Calculated properties

| compound | space group | case | method | remark | result |
|---|---|---|---|---|---|
| rutile GeO2 | P42/mnm | Hg on Ge's site, charge 0, spin 1, about D2h symmetry, nucleus: Ge with 6 O at 1.84 to 1.93 Å, 2.95 Å from the atom with the most spin, mean of 2 alike | HSE06 | - | quadrupole coupling eQVzz/h of ⁷³Ge -28.0 MHz; field-gradient asymmetry η 0.30; net spin on the atom (in its Voronoi cell) -0.003 electrons; net s spin on the atom (in its PAW sphere) -0.004 electrons; net p spin on the atom (in its PAW sphere) -0.003 electrons; net d spin on the atom (in its PAW sphere) 0.001 electrons |
| alpha-Al2O3 | - | (Ga_Al + V_O) complex, charge +1, spin 1/2, about C1 symmetry, nucleus: Al with 5 O at 1.83 to 1.94 Å, 3.3 Å from the atom with the most spin | PBEsol on HSE06 geometries | this charge is never the stable one | quadrupole coupling eQVzz/h of ²⁷Al 8.04 MHz; net spin on the atom (in its Voronoi cell) 0.144 electrons |
| monoclinic-phase HfO2(-111) without adsorbates | - | one impact of a neutral 25 eV Br atom, 0 K slab, normal-incidence trajectory whose line lies 0.80 Å from O 1.2 Å under the top and 1.59 Å from Hf 1.2 Å under the top | r2SCAN molecular dynamics | one trajectory, not a mean | kinetic energy of the atoms that stay (at the run's end, after 377 fs) 8.10 eV; gain in potential energy (at the run's end, after 377 fs) 9.12 eV; energy carried off by the damping that stands for the surrounding solid (at the run's end, after 377 fs) 7.75 eV |
| 4H-SiC(0001), with one H on each top Si atom | - | etch step (*C)Si(OH)3 + H2O(g) → *CH + Si(OH)4(g) (H2O breaking the last Si-C back bond; once the site has reacted with 2 H2O), 0.98 nm² cell | r2SCAN+rVV10 | may include the relief of strain in an etched pit; on the hexagonally stacked one of this polytype's two terraces | calculated gap of the thin slab with its surface states (after the step, with any gaseous product gone) 2.79 eV |
| siloxane-bridged bare (0001) termination of α-quartz SiO2 | - | surface Si atom (bonded to 3 O, and to Cl of the adsorbate; 0.6 Å below the adsorbate-free surface's top heavy atom) beside the adsorbed product of the step HfCl4 → HfCl3* + Cl*, adsorbed at a surface density of 0.70 × 10¹⁴ per cm² | r2SCAN ΔSCF on r2SCAN+rVV10 geometries | its lab check passed, but had no case like this; the product may have lower forms | core-level Si 2p3/2 binding energy (from the vacuum level of the adsorbate-free surface, calibrated to one measured line) 108.99 eV; core-level Si 2p3/2 binding-energy shift (relative to the substrate's own line) 0.00 eV; initial-state part of the Si 2p3/2 shift (relative to the substrate's own line) 0.22 eV; final-state (screening) part of the Si 2p3/2 shift (relative to the substrate's own line) -0.22 eV |
| diffusion of N through the fcc Cu lattice | - | - | r²SCAN | this method missed its lab check | migration barrier of the interstitial N 1.08 eV |
| a single Sb adatom on bare Si(100), with buckled dimers (p(2×2)) | - | unreacted with the surface | r2SCAN+rVV10 | this method missed its lab check; the intact adatom is only metastable | binding energy against the free atom (positive if bound) 3.00 eV |
| amorphous In-Ga-O with In:Ga = 3:1 | - | O atom (of a hydroxyl; neighbours In at 2.19 Å (which has 5 O), In at 2.21 Å (6 O); H at 0.972 Å; 0.97 Å from the defect) at interstitial H (charge +1; as a hydroxyl; nearest metals In at 2.4 Å, In at 2.6 Å, Ga at 2.8 Å, In at 2.8 Å and In at 3.0 Å) | r²SCAN | not checked against measurements; a learned potential made the glass; includes a lasting rearrangement of the glass; without the cell's charged background, about 0.2 eV higher per unit of positive charge; with the core hole its sign may differ | initial-state O 1s binding-energy shift (relative to its element's mean in the defect-free film) 0.63 eV; initial-state O 1s binding-energy shift (relative to the same atom without the defect) 1.18 eV |
| Si(SiH3)F2-SiH3 silicon model cluster at the second transition state of aqueous HO2⁻ oxidation of its Si-Si bond | - | 6 further explicit waters, etchant at 1 mol/L, multistep oxidation; at this point: H transfer | ωB97M-V/SMD//B3LYP-D4 | - | Si-Si Wiberg bond order (bond to the leaving group) 0.89; intrinsic atomic orbital charge on the central Si 1.18 e; intrinsic atomic orbital charge on the leaving Si 0.29 e |
| Si3Ge (P-4m2) with Bi on 1.04% of the Si sites (3.8×10²⁰ cm⁻³) | - | ordered alloy, periodic array of neutral dopants, site beside 2 Si and 2 Ge, at the undoped r2SCAN lattice, site symmetry mm2, no spin-orbit coupling | HSE06 on r2SCAN geometries | this method missed its lab check; another form is close in energy, and other methods may prefer it | optical effective mass (undoped host with as many electrons in rigid bands) 0.422 m_e; unscreened plasma energy (undoped host with as many electrons in rigid bands) 1.11 eV |
| clean Ru(0001) surface | - | band of the antisymmetric deformation of CH3 bonded to three Ru (2 modes per cell) at the reacting site after the step NMe2* → NMe* + CH3* (earlier: NMe2 is adsorbed alone), computational cell 1.0 nm² in area | PBEsol | such values missed their lab check in r2SCAN+rVV10; the product may have lower forms | harmonic wavenumber (intensity-weighted mean) 1225 cm-1 |
| wurtzite AlN | - | (B_Al + Sc_Al) complex, charge-state-specific ground-state geometry | HSE06 | not checked against measurements | change in formation energy at a hydrostatic volume change of -1.5% (charge +1, Fermi level at the valence band top) 51 meV; change in formation energy at a hydrostatic volume change of +1.5% (charge +1, Fermi level at the valence band top) -53 meV; change in formation energy at -2% biaxial strain in the (001) plane (charge +1, Fermi level at the valence band top) 4 meV; change in formation energy at +2% biaxial strain in the (001) plane (charge +1, Fermi level at the valence band top) -72 meV; change in formation energy at -1% strain under uniaxial stress along [100] in the most favourable orientation (charge +1, Fermi level at the valence band top) -71 meV; change in formation energy at +1% strain under uniaxial stress along [100] in the most favourable orientation (charge +1, Fermi level at the valence band top) -46 meV |